{"compound": "AlAsO₃", "space_group": "No. 148", "method": "r2SCAN+rVV10", "calculated energy gap [eV]": 4.2}